Simulation summary

| formula | space group | system | theory | remark | surface energy γ [J/m^2] |
|---|---|---|---|---|---|
| La2N | R-3m | (0001) surface | PBEsol | - | 0.53 |
| Y2In intermetallic | Pnma | (001) slab | r2SCAN | perhaps lowered by a distortion | 1.15 |
| HgNO3 | P21 | (011) surface | r2SCAN | - | 0.18 |
| KTe2F9 | P-1 | (-111) surface | r²SCAN+rVV10 | - | 0.27 |
| Cr3Si-type triniobium aluminide(111) slab | - | - | r2SCAN | - | 2.16 |
| SrRh4Bi12 intermetallic | Im-3 | (100) slab | r²SCAN+rVV10 | - | 0.76 |
| Mg3MnNi2 intermetallic | Fd-3m | (111) slab | r2SCAN | - | 1.18 |
| Ti6CO2(10-11) slab | P-31m | - | r2SCAN | - | 2.13 |
| V5Mn6Ga | Immm | (011) surface | r2SCAN | - | 2.13 |
| wurtzite-derived Mg2SbN3(010) slab | Cmc2_1 | - | r²SCAN+rVV10 | - | 1.69 |
| MgZrO3 | R-3 | (20-25) surface | r²SCAN+rVV10 | - | 1.50 |
| LiMg3Rh2 intermetallic | P-3m1 | (11-20) slab | r2SCAN | - | 1.29 |
| ScCu3 intermetallic | Pm-3m | (100) slab | r2SCAN | - | 0.76 |
| BaNb2V2O11 | R-3m | (0001) surface | r2SCAN | - | 0.52 |
| tungsten manganese carbide (W3Mn3C) | Fd-3m | (110) slab | r2SCAN | - | 2.80 |
| LiSr3Zr4(AsO4)8(101) slab | P1 | - | r2SCAN | - | 0.49 |